formula	space group	system	method	result
intermetallic BaAu	R3̄m	on the lattice of BaIr	PET-OMat-S (machine-learned potential)	frequency of the lowest Γ-point optical mode (negative values denote imaginary frequencies) 54.25 cm^-1
NaTlTeBr₄Cl₂	C2	-	PBEsol	frequency of the lowest Γ-point optical mode (negative values denote imaginary frequencies) 10.60 cm^-1; ε∞ (isotropic average) 4.349; long-wavelength index of refraction (isotropic average) 2.085
cadmium oxide	Pm3̄n	-	LDA	frequency of the lowest Γ-point optical mode (negative values denote imaginary frequencies) 44.29 cm^-1
Zr3GeO8	P-43m	-	r2SCAN	frequency of the lowest Γ-point optical mode (negative values denote imaginary frequencies) 145.8 cm^-1; mean phonon thermal conductivity κph at a temperature of 300 K 8.104 W/(m·K); average lattice thermal conductivity of the isotopically pure crystal at 300 K 8.197 W/(m·K)
magnesium zinc mercury oxide (MgZnHgO₃)	P2/m	-	PBEsol	frequency of the lowest Γ-point optical mode (negative values denote imaginary frequencies) 64.70 cm^-1
zirconium tungsten silicide (Zr₂WSi₆)	C222	on the lattice of Ta2WSi6	SevenNet-0 (machine-learned potential)	frequency of the lowest Γ-point optical mode (negative values denote imaginary frequencies) 101.8 cm^-1
Sr2Mg2HfScPt4	C222	-	r2SCAN	frequency of the lowest Γ-point optical mode (negative values denote imaginary frequencies) 66.78 cm^-1
barium cadmium sulfide (BaCd₂S₃)	Immm	-	PET-OMat-S (machine-learned potential)	frequency of the lowest Γ-point optical mode (negative values denote imaginary frequencies) -138.7 cm^-1